gas-phase dissociation HfCpF2⁻ → HfF2 + Cp⁻ by ωB97M-V//ωB97X-D3(BJ) (remark: not checked against measurements; the spin-orbit correction may lower a closed shell slightly too much) => ΔE_diss(0 K) 2.93 eV
tetragonal rutile SnO2, Ru interstitial by r2SCAN with HSE06 band edges (remark: a lower state may be missing; less sure for a partly filled d or f shell; an unsure finite-size correction; the host's gap may be too narrow) => transition level (+4/+3) above Ev 0.92 eV, transition level (+4/+3) below Ec 1.93 eV, triple donor level (+3/+2) above Ev 1.76 eV, triple donor level (+3/+2) below Ec 1.09 eV
F-covered amorphous SiO2 (4.1 F atoms/nm²), etch step (*O)2SiF2 + Cl(g) → (*O)SiClF2 + *O• (Cl• breaking the Si-O back bond, from the Si side; once the site has reacted with 1 HF), site with one Si atom initially bonded to two F (1.56, 1.57 Å) and two O (1.60, 1.60 Å), 1.45 nm² surface cell by transition-state theory on HSE06-D3(BJ)//r2SCAN+rVV10 (remark: this method missed its lab check on barriers; one patch of a glass that a learned potential made; one site of one small amorphous model; semilocal DFT tends to lower or remove radicals' barriers; the surface is metastable, as it has a lower form) => lg(k/s⁻¹) at 25 °C, reactant already adsorbed -9.3, lg(k/s⁻¹) at 250 °C, reactant already adsorbed -0.2
3C-SiC (F-43m) with Sb on 3.12% of the Si sites (1.5×10²¹ cm⁻³), periodic array of neutral dopants, at the undoped r2SCAN lattice, no spin-orbit coupling by r2SCAN (remark: not checked against measurements) => number of conduction-band electrons per donor 1
polar orthorhombic (Pca21) HfO2 with Zr on 25% of the cation sites, with the dopants filling adjacent cation planes in turn, normal to the polar phase's b axis, stress-free, Hf24Zr8O64 cell, uniform polarization reversal through the tetragonal structure by r2SCAN (remark: the same calculation in r2SCAN+rVV10 missed its lab check; real films switch at far lower fields) => intrinsic coercive field for forward switching, from the steepest slope of the energy path 17.1 MV/cm, intrinsic Ec from the steepest slope of the path (backward) 16.7 MV/cm
conversion of Si3H8* + Cl* to SiH3SiH2SiH2* + HCl* on the Si termination of C49-TiSi2(021) (cell axes a < c < b) by optB88-vdW//rev-vdW-DF2 (remark: the same calculation in rev-vdW-DF2 missed its lab check; an adsorbate has partly split) => activation energy Ea (reference: reactants adsorbed separately) 1.94 eV
adsorbed AlCl3 on an unsupported MoS2 monolayer, coverage 0.72 × 10¹⁴ cm⁻², molecular state by ωB97M-V//r2SCAN+rVV10 (remark: not checked against measurements) => adsorption energy E_ads, with ½ E(Al2Cl6) as the adsorbate reference -0.11 eV
loss of one N atom from adsorbed CCN to the Ir(111) surface, leaving C2* and N* by harmonic transition-state theory on RPBE//rev-vdW-DF2 => 200 °C forward rate constant, log10(k/s⁻¹) -17.0, 300 °C forward rate constant, log10(k/s⁻¹) -11.9, 400 °C forward rate constant, log10(k/s⁻¹) -8.3, log10 of the reverse rate constant in s⁻¹ at 300 °C, per site at unit coverages -2.1
isolated neutral Sr–Zr atom pair, zero of energy at infinitely separated atoms, lowest electronic state obtained by scalar-relativistic PBE0 (remark: not checked against measurements) => interaction potential at an internuclear distance of 2.2 Å 1.353 eV, interaction potential at an internuclear distance of 2.4 Å 0.288 eV, interaction potential at an internuclear distance of 2.6 Å -0.257 eV
reaction Ti(N(CH3)2)2(Cp)* → Ti(N(CH3)2)(Cp)* + N(CH3)2* on N/Ti-terminated TiN(100) by optB88-vdW//rev-vdW-DF2 (remark: this method puts whole depositions too far uphill) => energy of reaction with all species adsorbed separately 0.53 eV
gaseous SiH2ClI⁻, doublet, anion of: chloroiodosilane by ωB97X-D3(BJ) => H-Si-I bond angle 94 degrees
gaseous ZrCp2(OtBu)2 by PBE0-D3(BJ) => dipole moment 0.34 D, E(HOMO) -6.09 eV, calculated HOMO-LUMO energy gap 5.81 eV, ZPVE 1101.4 kJ mol⁻¹, entropy at 298 K and standard pressure 681 J/(mol K), ω of the strongest IR band (harmonic) 1061 1/cm
wurtzite ZnO with Mg on 33.3% of the cation sites, (0001) film at -3% biaxial strain, one quasi-random Zn32Mg16O48 cell, lowest unconstrained path found for polarization reversal in 48 formula units by r2SCAN+rVV10 => transition-state cell volume normalized per cation site 23.31 Å^3, transition-state c/a ratio 1.736, calculated energy band gap (at the transition state) 1.9 eV
CaPtGe2 (Immm), r2SCAN structure, axes a < b < c by r2SCAN with spin–orbit coupling + Boltzmann transport with a constant mean free path (remark: not checked against measurements) => orbital magnetoresistance with the field perpendicular to the current (three-axis average, field × mean free path = 100 T nm) 1.7 %, orbital magnetoresistance with the field perpendicular to the current (three-axis average, field × mean free path = 1000 T nm) 50 %, orbital magnetoresistance with field parallel to current (average of three axes, B times mean free path = 100 T nm) 0.84 %, orbital magnetoresistance with field parallel to current (average of three axes, B times mean free path = 1000 T nm) 24 %
amorphous oxide of Ga and Zn in the atomic ratio 5:1, Ga atom (neighbours O at 1.82, 1.84, 1.84 and 1.90 Å; H at 2.16 Å; nearest metal Ga at 2.93 Å; 2.16 Å from the defect) at interstitial H (charge 0; as H on metal; nearest metals Zn at 1.9 Å, Ga at 2.2 Å, Ga at 2.8 Å, Ga at 2.9 Å and Ga at 3.0 Å) by LAK on r2SCAN geometries (remark: a learned potential made the glass; this form is never the stable one in HSE06) => s-orbital spin population in the atom's PAW sphere -0.005 electrons, α minus β p-electron population in the atom's PAW sphere -0.003 electrons, spin-up minus spin-down d occupation in the atom's PAW sphere 0.011 electrons
one V atom on suspended single-layer 1H-WSe2 containing one W vacancy, landing site when arriving from above, periodic 80-atom sheet by r2SCAN+rVV10 => highest occupied eigenvalue aligned to the electrostatic vacuum potential on the atom's side -4.76 eV, lowest unoccupied molecular orbital (LUMO) energy with respect to the vacuum on the atom's side of the sheet -4.45 eV